DFT results

At the DD-RSH-CAM level, Cu_i in rhombohedral antimony telluride (R-3m) shows a nearest-neighbor Cu-Te distance (charge state +1) of 2.58 Å.